First-principles data

| compound | space group | theory | states at the Fermi level [per eV per atom] |
|---|---|---|---|
| NaRh2GeAs | I4mm | r2SCAN meta-GGA | 0.26 |
| Ce₂CrIrP₂O₂ | No. 115 | r2SCAN meta-GGA | 0.69 |
| TaVRh2 | P4/mmm | r2SCAN meta-GGA | 0.53 |
| RhIr₂Zn₅ | No. 139 | r2SCAN meta-GGA | 0.29 |
| MnCoNiZn | No. 216 | r2SCAN meta-GGA | 0.58 |
| YRu₂ | No. 227 | r2SCAN meta-GGA | 0.86 |
| Sc₈RuSn₂ | No. 71 | r2SCAN meta-GGA | 0.74 |
| CoPtP | No. 216 | r2SCAN meta-GGA | 0.33 |
| 6H perovskite NaBa₃Os₂O₉ | - | r2SCAN meta-GGA | 0.31 |
| Nb₃Mn₃Ge₂Si | No. 189 | r2SCAN meta-GGA | 0.50 |
| Sc₁₂NiIn₃ | No. 123 | r2SCAN meta-GGA | 0.82 |
| Ni₂FePdO₆ | No. 146 | r²SCAN+U | 0.21 |
| Zr₆RhIn₂ | No. 189 | r2SCAN meta-GGA | 1.00 |
| Sc₂Ni₁₅Ir₂ | No. 166 | r2SCAN meta-GGA | 0.98 |
| ordered W₀.₃₇₅Mo₀.₆₂₅ | No. 65 | r2SCAN meta-GGA | 0.46 |
| NbV2Ga2 | C2/m | r2SCAN meta-GGA | 0.48 |